{"compound": "ordered In1.5Al0.5O3", "space_group": "Cm", "method": "MACE-MPA-0 (machine-learned potential)", "volume [Å³/atom]": 13.3}
{"compound": "B1 YN(001) surface", "system": "12.3 Å thick", "observed": "bulk YN (Fm-3m): band gap = 1.5 eV", "method": "HSE06@PBE", "calculated energy gap [eV]": 1.35}
{"compound": "tetragonal NiZn(110) surface", "system": "7.5 Å thick", "method": "DFT (PBEsol)", "remark": "doubtful", "density of electronic states g(E) within roughly 0.2 eV on either side of the Fermi level [states/eV per atom]": 0.459}
{"compound": "beta-Si3N4", "system": "point defect O(N) (site 2 of 2), x_O = 4.17%", "method": "revPBE", "remark": "doubtful: the moment doesn't fit the electron count, so bands are partly filled on this k-mesh", "total magnetic moment per cell [μB]": 0.745, "maximum local spin moment [μB]": 0.049}